orthorhombic PdMg2O4 [Cmmm, no. 65], point defect Pt_Pd, site fraction 1/4; DFT-HSE06; substitution energy -0.50 eV
orthorhombic VTi3C3 [Cmcm, no. 63], point defect Hf_Ti (site 2 of 2), site fraction 1/12; DFT-PBEsol; substitution energy 0.18 eV
tetragonal iron(III) fluoride [I4_1/amd, no. 141], point defect Zn_Fe, site fraction 1/8; r2SCAN+rVV10; substitution energy 2.25 eV
tetragonal IrBa2O4 [I4/mmm, no. 139], point defect In_Ir, site fraction 1/5; DFT (LDA) (remark: doubtful: it includes the strain energy of another functional's geometry); substitution energy -2.74 eV
tetragonal MoZr2Si2 [P4/mbm, no. 127], point defect In_Si, site fraction 1/12; MS-B86bl (remark: doubtful: it includes the strain energy of another functional's geometry); substitution energy 2.29 eV
trigonal GaIn7Se4S4 [P3m1, no. 156], point defect I_S (site 2 of 4), site fraction 1/12; DFT (LDA) (remark: doubtful: it includes the strain energy of another functional's geometry); substitution energy 1.08 eV
hexagonal tungsten disilicide [P6_222, no. 180], point defect Y_W, site fraction 1/9; DFT (LDA) (remark: doubtful: it includes the strain energy of another functional's geometry); substitution energy 0.88 eV
orthorhombic AuRbCsP [Amm2, no. 38], point defect Te_P (6-fold site), site fraction 1/8; r2SCAN+D3(BJ) (remark: doubtful); substitution energy 0.06 eV